Computed values

Compound	Symmetry	Case	Method	Remark	Result
Rh(CH2CHCH2)(CO)2* + O* → Rh(CH2CHCH2)(CO)* + CO2* on Rh(111) (7.9 O/nm² precoverage)	-	supercell area of 1.01 nm²	optB88-vdW//rev-vdW-DF2	the same calculation in rev-vdW-DF2 missed its lab check on clean surfaces' barriers; the layer rearranges into a higher form than its reference, and a lower one may exist; the search may have missed a lower arrangement of the layer; the clean surface's value is doubtful	energy of the transition state less that on the clean surface, both relative to the gas 1.96 eV
c-boron nitride	-	boron vacancy complexed with a hydrogen interstitial defect, charge 0, spin 1, about C3v symmetry, nucleus: B with 4 N at 1.51 to 1.58 Å, 1.51 Å from the atom with the most spin, mean of 3 alike	HSE06	in a test radical the isotropic part was over 25% off the all-electron value	principal ¹¹B hyperfine value (smallest in size) -6.24 MHz; principal ¹¹B hyperfine value (middle in size) -9.10 MHz; principal ¹¹B hyperfine value (largest in size) -9.84 MHz; core-polarization part of the isotropic ¹¹B hyperfine coupling 0.91 MHz
ZrSiO4	I41/amd	F on O's site next to a vacancy of O, in the lowest form on its migration path	r2SCAN	a rival form or path lies close; not checked against measurements	lowest principal value of the elastic dipole (positive if it expands the crystal) (charge +1, Fermi level at the valence band top) -8.2 eV; middle principal value of the elastic dipole (positive if it expands the crystal) (charge +1, Fermi level at the valence band top) -3.7 eV; highest principal value of the elastic dipole (positive if it expands the crystal) (charge +1, Fermi level at the valence band top) 0.0 eV
HfO2	Pca21	Al on Hf's site next to a vacancy of O, charge 0, spin 1/2, on the O site with 4 Hf at a mean 2.18 Å, about C1 symmetry, nucleus: Hf with 6 O at 2.03 to 2.22 Å, 3.5 Å from the atom with the most spin	r2SCAN on HSE06 geometries	hardly checked against measurements for such a metal; the electron may be partly the host's own; the orbital term is left out, and may be large; the isotropic part lacks core polarization	isotropic ¹⁷⁷Hf hyperfine coupling a 109 MHz; axial ¹⁷⁷Hf hyperfine coupling b (A∥ = a + 2b) 11.1 MHz
V_O near the amorphous-Al2O3/SnO(001) interface	-	7.6 Å into the SnO from interface 1, total charge 0, reaction: the O vacancy + H2 → 2 H on its cations	RPBE	one path at one site in one model; not checked against measurements	energy of the initial state relative to the neutral site alone and H2 in the gas 1.39 eV; energy of the transition state relative to the neutral site alone and H2 in the gas 1.61 eV; energy of the final state relative to the neutral site alone and H2 in the gas 0.77 eV
the reaction CCHCHCHC* → CCHCHCC* + H* on Si-terminated Mo5Si3(110)	-	-	harmonic transition-state theory on RPBE//rev-vdW-DF2	the barrier may be too low, as DFT didn't follow the whole path; a much lower path may exist	log10 of the forward rate constant in s⁻¹ (200 °C) 0.1; log10 of the forward rate constant in s⁻¹ (300 °C) 2.6; log10 of the forward rate constant in s⁻¹ (400 °C) 4.3; log10 of the backward rate constant in s⁻¹ (300 °C, per site at unit coverages) 5.0
gallium zinc oxide (amorphous, 5 Ga per 1 Zn)	-	O atom (neighbours Ga at 1.82 Å (which has 4 O), Ga at 1.83 Å (4 O), Zn at 2.11 Å (5 O); 2.65 Å from the defect) at an O vacancy (charge +2; the missing O was bonded to 3 Ga; nearest metals Ga at 2.3 Å, Ga at 2.3 Å, Ga at 2.6 Å, Ga at 2.8 Å and Ga at 3.5 Å), 1 eV smearing, energy calibration from the experimental ZnO peak position	r2SCAN with a full core hole	such values missed their lab check; a learned potential made the glass	onset of the O K-edge absorption (where the cross-section reaches 0.25 Mb) 532.22 eV; centroid of the O K-edge absorption (over 528 to 548 eV) 538.64 eV; peak energy of the O K-edge absorption (1st of 2 peaks) 534.0 eV; peak energy of the O K-edge absorption (2nd of 2 peaks) 541.6 eV
HfO2/SiO2 on strained Si0.75Ge0.25(001) with the in-plane lattice constant of Si	-	Ge atom (bonded to 2 Si at 2.33 to 2.38 Å, 1 Al at 2.38 Å and 1 Ge at 2.42 Å; bonded to the added Al; 1.8 Å into the Si0.75Ge0.25 from the Si0.75Ge0.25/SiO2 interface at the channel's lower face) at a Si dangling bond (backed by two Ge and one O) with Al in place of the Si (charge 0; 0.7 Å into the Si0.75Ge0.25 from the Si0.75Ge0.25/SiO2 interface at the channel's lower face) in a stack	HSE06 ΔSCF	atoms' shifts narrowly missed their lab check; one small model of the interface; the alloy is an ordered stand-in	core-level Ge 2p binding-energy shift (relative to the same atom without the defect) -0.19 eV
zinc blende gallium(III) arsenide	F-43m	substitutional beryllium impurity at the gallium site complexed with a substitutional silicon impurity at the gallium site, energetically preferred configuration in each charge state	HSE06	-	relaxation volume (charge 0) -16.9 Å³; slope of the formation energy with tensile biaxial strain in the (001) plane (charge 0, minimum over orientations) 87 meV/%; slope of the formation energy with tensile biaxial strain in the (001) plane (charge 0, maximum over orientations) 89 meV/%; slope of the formation energy with tensile strain under uniaxial stress along [110] (charge 0) 43 meV/%
reaction Cu(hfac)(vtms)* → Cu(CF3C(O)CC(CF3)O)(vtms)* + H* on Al-terminated θ-CuAl2(001) precovered with 13.7 H per nm²	-	1.83 nm² cell, hfac: hexafluoroacetylacetonate, vtms: vinyltrimethylsilane, SiC5H12	harmonic transition-state theory on RPBE//rev-vdW-DF2	the barrier may be far too high, as the path may not begin at the reactant's lowest pose; the surface itself rearranges; the layer rearranges into a higher form than its reference, and a lower one may exist; may include a further rebuilding of the surface; may be too fast, as any rise to the separated fragments isn't counted	log10 of the reaction probability per collision from the gas (300 °C, if the layer doesn't block it) -35.0
the reaction CH3CH(CH3)OH* → CH3CH(CH2)OH* + H* on Ru(0001) precovered with 5.9 CH3 per nm²	-	1.02 nm² cell	RPBE//rev-vdW-DF2	the reactant is unbound in this method, so this means little	activation barrier from the adsorbed reactant 1.16 eV
CH2CHCH* dissociation to CHCHCH* and H* on NiSi(010) with mixed Ni/Si termination (indexed with b < a < c)	-	-	optB88-vdW//rev-vdW-DF2	the same calculation in rev-vdW-DF2 missed its lab check	activation barrier from the adsorbed reactant 1.01 eV
WO2(C2H5)Cl* fragmentation step giving WO2Cl* + C2H5* on an W(110) slab	-	-	RPBE//rev-vdW-DF2	this method puts whole depositions too far uphill	reaction energy (each species adsorbed separately) -0.19 eV
indium zinc oxide (amorphous, 5 In per 1 Zn)	-	O atom (bonded to 2 In and 1 Zn; to 3 In without the defect; 1.69 Å from the defect) at interstitial H (charge -1; as a hydroxyl; nearest metals Zn at 2.2 Å, In at 2.3 Å, In at 2.6 Å, In at 2.8 Å and In at 3.4 Å)	HSE06 on r2SCAN geometries	such values missed their lab check; a learned potential made the glass; it may ionize in a larger cell; metals trap two of the electrons, and in HSE06 such forms are almost never as stable as charge +1	quadrupole coupling C_Q of ¹⁷O 4.27 MHz
monoclinic ZrO2	P21/c	F on O's site next to N on O's site, charge +1, spin 1/2, on the O site with 3 Zr at a mean 2.09 Å and the O site with 3 Zr at a mean 2.09 Å, about C1 symmetry, nucleus: Zr with 5 O at 2.04 to 2.23 Å, 1 F at 2.20 Å and 1 N at 2.20 Å, 2.2 Å from the atom with the most spin	DD-PBE0 on HSE06 geometries	this charge is never the stable one	quadrupole coupling eQVzz/h of ⁹¹Zr -37.3 MHz; net spin on the atom (in its Voronoi cell) -0.009 electrons
amorphous Si2N2O with 1.7 × 10¹⁴ NH2/cm², 3.4 × 10¹⁴ OH/cm² and 3.4 × 10¹⁴ NH/cm²	-	etch step (*O)Si(OH)3 + H2O(g) → *OH + Si(OH)4(g) (H2O breaking the last Si-O back bond, with a neighbouring group of the surface as the proton's relay; once the site has reacted with 2 H2O), initial d(Si-O) = 1.62, 1.62, 1.63, 1.63 Å at the reacting Si, 1.62 Å bond broken, cell area 1.18 nm²	transition-state theory on r2SCAN+rVV10	this method missed its lab check on barriers; its edge-sharing tetrahedra may be unusually reactive; one patch of a glass that a learned potential made; one site of one small amorphous model; the products lie above the transition state; the surface is metastable, as it has a lower form	log10 of the rate of crossing the barrier in s⁻¹ (from the gas at 1 Torr, per free site, 25 °C) -12.6; log10 of the rate of crossing the barrier in s⁻¹ (from the gas at 1 Torr, per free site, 250 °C) -6.2; log10 of the rate of crossing the barrier in s⁻¹ (from the gas at 1 Torr, per free site, 600 °C) -2.8; log10 of the rate constant of crossing the barrier in s⁻¹ (from the adsorbed state, 25 °C) -10.6; log10 of the rate constant of crossing the barrier in s⁻¹ (from the adsorbed state, 250 °C) -0.7; log10 of the rate constant of crossing the barrier in s⁻¹ (from the adsorbed state, 600 °C) 4.5
aqueous cleavage of the Sn-O bond of Sn(OH)3-OGa(OH)2(H2O) (a cluster model of an oxide of In, Ga, Zn or Sn, such as IGZO or ITO) by oxalic acid	-	plus 3 explicit H2O, etchant conc. 1 M, route beginning with attachment of the incoming group to the metal	LC-ωPBE-D3(BJ)/SMD//B3LYP-D4	this method missed its lab check; no saddle was found, so a constrained structure stands in for it; includes the metal's uptake of water; the metal may hold too few waters; forms with a further bridge, which can be much lower, were left out	Gibbs energy of the third transition state relative to the separated reactants (Sn-O breaks, 25 °C) -71.9 kJ/mol
Hf0.5Zr0.5O2/SiO2/(001) Si heterostructure	-	Si atom (bonded to 4 O at 1.60 to 1.68 Å; 3.9 Å from the defect's centre; 2.6 Å into the amorphous SiO2 from the SiO2/Hf0.5Zr0.5O2 interface nearest the channel's lower face) at interstitial H (charge +1; 2.8 Å into the amorphous SiO2 from the SiO2/Hf0.5Zr0.5O2 interface nearest the channel's lower face) in a stack	r2SCAN ΔSCF on HSE06 geometries	atoms' shifts narrowly missed their lab check; one small model of the interface; the frozen core made Si's shifts 12% too large in test molecules	core-level Si 2p binding-energy shift (relative to the same atom without the defect) 0.24 eV
hydrolysis of GeH(SiH3)(OH)–SiH3 (a cluster mimicking SiGe) at the Ge–Si bond promoted by H3PO4(aq)	-	microsolvated by 3 additional H2O, c(etchant) = 1 mol/L, direct path without an adduct	LC-ωPBE-D3(BJ)/SMD//B3LYP-D4	this method missed its lab check; the change with temperature is unreliable; ωB97M-V's barriers for Ge and SiGe are far above those from measured etch rates	log10 of the Eyring rate per bond in s⁻¹ (80 °C, 1 mol/L of etchant) -15.0; log10 of the Eyring rate per bond in s⁻¹ (160 °C, 1 mol/L of etchant) -11.7
SrZrO3-based perovskite alloy with 1 La on the Sr sublattice and 1 N on the O sublattice per 8 formula units	-	Pm-symmetry configuration, lowest in energy of those found, stress σ = 0	r2SCAN+rVV10	not checked against measurements	share of N in the valence band edge 0.47; share of O in the valence band edge 0.38; share of Zr in the valence band edge 0.13; share of Zr in the conduction band edge 0.81; share of O in the conduction band edge 0.07; share of Sr in the conduction band edge 0.07
trimethylsilylated amorphous SiO2 (2.1 OSi(CH3)3 nm⁻², 2.1 OH nm⁻²)	-	etch step (*O)3Si(OH) + HF(g) + HF(g) → (*O)2SiF(OH) + *OH + HF(g) (HF breaking the Si-O back bond, with a second HF as the proton's relay), initial d(Si-O) = 1.60, 1.61, 1.62, 1.65 Å at the reacting Si, 1.60 Å bond broken, cell area 1.45 nm²	transition-state theory on RPBE//r2SCAN+rVV10	r2SCAN+rVV10 missed its lab check on barriers; a higher saddle may lie on the way; one patch of a glass that a learned potential made; one site of one small amorphous model	log10 of the rate constant of crossing the barrier in s⁻¹ (from the adsorbed state, 25 °C) -13.5; log10 of the rate constant of crossing the barrier in s⁻¹ (from the adsorbed state, 250 °C) -3.1
perovskite BaZrO3 with 2 Gd for Ba and 1 Ba vacancy in 8 formula units	-	lowest arrangement found, stress-free, space group Pmm2, pseudocubic axes a ≤ b ≤ c	PBEsol	the same calculation in PBEsol on the r2SCAN+rVV10 structure missed its lab check	optical permittivity along a 4.78; optical permittivity along b 4.89; optical permittivity along c 4.87
Ge vacancy near the interface of pseudomorphic Si on Si0.75Ge0.25(001)	-	7.5 Å from interface 1 on the Si0.75Ge0.25 side, at a site with 2 Ge and 2 Si nearest neighbours	TASK	one site in one model; includes a wider rearrangement of the stack; the same calculation in HSE06 missed its lab check	transition level above valence band of Si0.75Ge0.25 (0/-1) 0.37 eV
a-InGaZnO4 terminated by OH at an areal density of 6.9 nm⁻²	-	band of the Ga-O stretch of O bonded to Ga and Mo (mixed with the symmetric Mo-O stretch of O bonded to Ga and Mo; the lower in wavenumber of 2 such; one mode per cell) at the reacting site after the step O-H* + O-MoO2Cl* → (O)2MoO2* + HCl (earlier: MoO2Cl2 binds at O-H and loses Cl as HCl), 1.2 nm² surface cell	r2SCAN+rVV10	not checked against measurements; one small patch, and a learned potential made the glass; the product may have lower forms	infrared intensity (per cell, field normal to the surface) 6.6 km/mol
SiO2 on a 4H-SiC(11-20) substrate	-	C atom (bonded to 4 Si at 1.81 to 1.91 Å; bonded to the added Si; 2.3 Å into the 4H-SiC from the interface) at Si on C's site (charge +2; 2.6 Å into the 4H-SiC from the interface) in a stack	PBEsol ΔSCF on HSE06 geometries	atoms' shifts narrowly missed their lab check; one small model of the interface; includes a wider rearrangement of the stack; atoms move off their sites; not converged with the cell's size	core-level C 1s binding-energy shift (relative to the same atom without the defect) 0.69 eV; initial-state part of the C 1s shift (relative to the same atom without the defect) 0.85 eV
gaseous Ga(O2CH)2	-	name: bis(formato)gallium	binary-encounter-Bethe (BEB) theory on G0W0 levels//ωB97X-D3(BJ)	not checked against measurements	total electron-impact ionization cross section at 10 eV 0.101 Å²; total electron-impact ionization cross section at 12 eV 0.276 Å²; total electron-impact ionization cross section at 15 eV 1.27 Å²; total electron-impact ionization cross section at 20 eV 3.52 Å²; total electron-impact ionization cross section at 30 eV 7.38 Å²; total electron-impact ionization cross section at 50 eV 11.3 Å²
amorphous In-Ga-Zn-O (In:Ga:Zn = 1:4:1)	-	Ga atom (with a share of the trapped electrons; neighbours O at 1.85, 1.87 and 1.97 Å; nearest metal Ga at 2.42 Å; 1.68 Å from the defect) at an O vacancy holding one H (charge -1; as H on metal; the missing O was bonded to 3 Ga; nearest metals Ga at 1.6 Å, Ga at 1.7 Å, Ga at 2.1 Å, Ga at 3.4 Å and Ga at 3.5 Å)	r2SCAN	not checked against measurements; a learned potential made the glass; metals trap two of the electrons, and in HSE06 such forms are almost never as stable as charge +1; without the cell's charged background, about 0.2 eV higher per unit of positive charge; with the core hole its sign may differ	initial-state Ga 1s binding-energy shift (relative to its element's mean in the defect-free film) -0.31 eV; initial-state Ga 1s binding-energy shift (relative to the same atom without the defect) -0.19 eV
aqueous etch step in which H2O cleaves the Si-Si bond of Si(OH)3-Si(SiH3)2GeH3 (cluster model of SiGe)	-	pure water, 3 explicit water molecules added, via the associative pathway	r2SCAN-D4/SMD//B3LYP-D4	this method missed its lab check	Gibbs energy of the reactant complex relative to the separated reactants (25 °C) 0.8 kJ/mol; Gibbs energy of the first transition state relative to the separated reactants (Si-O forms, 25 °C) 55.1 kJ/mol; Gibbs energy of the first intermediate relative to the separated reactants (adduct, 25 °C) 48.5 kJ/mol; Gibbs energy of the second transition state relative to the separated reactants (Si-Si breaks, 25 °C) 67.1 kJ/mol; Gibbs energy of the second intermediate relative to the separated reactants (with the bond broken and a new group on the center, 25 °C) 42.8 kJ/mol; Gibbs energy of the third transition state relative to the separated reactants (H transfer, 25 °C) 51.2 kJ/mol
β-Si3N4	P63/m	B on Si's site next to C on Si's site, net spin 1 μB at charge 0 and 0 μB at charge -1, in a metastable form at charge -1	HISS	the pair isn't bound at some charges; such values missed their lab check	emission width at 0 K (electron capture at charge 0) 0.70 eV; emission width at 0 K (hole capture at charge -1) 0.67 eV
(CH3)2NNH2* → CH3N(CH2)NH2* + H* on Mo(110) already carrying 8.0 × 10¹⁴ Cl adatoms/cm²	-	supercell area of 1.12 nm²	RPBE//rev-vdW-DF2	the layer rearranges into a higher form than its reference, and a lower one may exist; the barrier may be too high, as the path starts above the reactants' lowest state; the reactant is unbound in this method, so this means little	activation barrier from the adsorbed reactant 1.64 eV
amorphous In-Ga-Zn-O (In:Ga:Zn = 2:1:2)	-	O atom (bonded to 2 Ga and 1 Zn; 2.12 Å from the defect) at an O vacancy holding two H (charge +2; as one H on metal and a hydroxyl; the missing O was bonded to 2 In and 1 Zn; nearest metals In at 1.8 Å, Zn at 2.5 Å, Zn at 2.7 Å, In at 2.8 Å and Zn at 3.2 Å)	r2SCAN	such values missed their lab check; a learned potential made the glass; the structure isn't a minimum in HSE06; includes a lasting rearrangement of the glass	quadrupole coupling C_Q of ¹⁷O 4.57 MHz; field-gradient asymmetry η 0.63
a-Si:H with 10 at.% H (H12Si108 model)	-	reaction Si-H + H2S → Si-SH + H2 of one molecule with one Si-H bond, at one 1.5 Å bond picked for a low transition state, with the attacked Si bonded to 1 H and 3 Si, and the leaving H to 1 Si, with the molecule beside it, before it reacts	r2SCAN+rVV10	a learned potential made the glass; other bonds change too	distance from the attacked Si to the leaving H 1.49 Å; distance from the attacked Si to the molecule's S 3.97 Å; distance from the molecule's S to the transferred H 1.36 Å; distance from the leaving H to the transferred H 2.29 Å